O on N's site (4.4 Å into the electrode from the electrode's outer plane; nearest its centre are O at 0.0 Å, Ti at 2.1 Å and Ti at 2.1 Å) in a stack of monoclinic HfO2(010) between TiN(001) electrodes with 7.5 more O per nm² was studied in PBEsol on r2SCAN geometries (remark: atoms' shifts narrowly missed their lab check; one small model of the interface), where its initial-state N 1s binding-energy shift caused by the defect (mean over 4 atoms 3.0 Å from the defect's centre) equals 0.02 eV.
Within PBEsol on HSE06 geometries, an N dangling bond (backed by three Al) (charge 0; spin moment 1 μB; 1.3 Å into the Al0.25Ga0.75N from the interface at the N face (000-1) of Al0.25Ga0.75N; nearest its centre are N at 0.0 Å, Al at 1.9 Å and Al at 1.9 Å) in a stack of Al2O3 on (0001) Al0.25Ga0.75N (remark: atoms' shifts narrowly missed their lab check; one small model of the interface; the glass has partly ordered) is found to have an initial-state N 1s binding-energy shift caused by the defect (one atom 0.0 Å from the defect's centre) of 0.37 eV, an initial-state Al 2p binding-energy shift caused by the defect (mean over 3 atoms 1.9 Å from the defect's centre) of -0.10 eV, an initial-state Al 2p binding-energy shift caused by the defect (one atom 2.8 Å from the defect's centre) of 0.06 eV, an initial-state N 1s binding-energy shift caused by the defect (one atom 2.8 Å from the defect's centre) of 0.11 eV, an initial-state N 1s binding-energy shift caused by the defect (mean over 2 atoms 2.9 Å from the defect's centre) of 0.06 eV and an initial-state N 1s binding-energy shift caused by the defect (one atom 3.1 Å from the defect's centre) of -0.02 eV.